DFT results

Q: What does r2SCAN+rVV10 give for Ge substituting for Si in CoPdSi (space group P4/nmm) (1 in 8)?
A: The ΔE_sub is 0.77 eV.

Q: What does SevenNet-l3i5 (machine-learned potential) give for Ga substituting for Ge (next to 3 In) in Ba3In2Ge4 (space group C2/m) (1 in 12)?
A: The ΔE_sub is 0.11 eV.

Task: estimate the TM result for a substitutional Ti impurity at the Co site in Co₃Si (space group P6₃/mmc, hexagonal) (1 of 18 replaced) (remark: doubtful: it includes the strain energy of another functional's geometry).
Answer: ΔE_sub -0.69 eV

Task: estimate the MACE-MPA-0 (machine-learned potential) result for a substitutional Si impurity at the Al site in CuAlSTe (space group I2₁2₁2₁, orthorhombic) (1 of 8 replaced).
Answer: ΔE_sub 1.71 eV

Q: What does r2SCAN meta-GGA give for Hf substituting for Nb in NbMo3 (space group P4/mmm) (1 in 8)?
A: The ΔE_sub is 0.23 eV.

Q: What does MS0 give for a substitutional Au impurity at the Pd site (4-fold site) in palladium silicide (Pd₂Si) (space group P31m, trigonal) (1 of 18 replaced) (remark: doubtful: it includes the strain energy of another functional's geometry)?
A: The ΔE_sub is 1.04 eV.

Task: estimate the DFT (PBEsol) result for a substitutional Al impurity at the Ga site in MnGaGe (space group P4/nmm, tetragonal) (1 of 8 replaced).
Answer: ΔE_sub -0.23 eV

Q: What does DFT (PBEsol) give for a substitutional Cl impurity at the O site (site 3 of 4) in Ba₂VO₄ (space group P2₁/c, monoclinic) (1 of 16 replaced)?
A: The ΔE_sub is 2.77 eV.

Task: estimate the GAM result for a substitutional Hg impurity at the Al site in L21 VNi₂Al (1 of 8 replaced).
Answer: ΔE_sub 2.53 eV

Task: estimate the r2SCAN+SOC result for a substitutional Au impurity at the Ir site in Y₄RuIr (space group C2/c, monoclinic) (1 of 4 replaced).
Answer: ΔE_sub 0.19 eV

Task: estimate the r2SCAN meta-GGA result for a substitutional B impurity at the S site (site 2 of 2) in Y₄CSeS₂ (space group P2/m, monoclinic) (1 of 8 replaced).
Answer: ΔE_sub 5.08 eV

Q: What does HSE06 hybrid DFT give for a substitutional Bi impurity at the Si site in wadsleyite (magnesium orthosilicate) (space group Imma, orthorhombic) (1 of 4 replaced)?
A: The ΔE_sub is 7.74 eV.

Q: What does DFT (PBEsol) give for a substitutional Mg impurity at the Ge site in Hf₃Ge₂ (space group P4/mbm, tetragonal) (1 of 12 replaced)?
A: The ΔE_sub is 2.90 eV.

Q: What does MS-PBEl give for a substitutional Cl impurity at the O site (site 2 of 3) in α-BaZrP₂O₈ (1 of 32 replaced) (remark: doubtful: it includes the strain energy of another functional's geometry)?
A: The ΔE_sub is 4.46 eV.

Task: estimate the HSE06 hybrid DFT result for a substitutional Au impurity at the Sn site in niggliite (PtSn) (1 of 16 replaced) (remark: doubtful: it includes the strain energy of another functional's geometry).
Answer: ΔE_sub 1.45 eV

Task: estimate the HSE06 hybrid DFT result for a substitutional Cd impurity at the Pd site (site 1 of 2) in YPd₄Au₃ (space group Pmma, orthorhombic) (1 of 16 replaced) (remark: doubtful: it includes the strain energy of another functional's geometry).
Answer: ΔE_sub 0.28 eV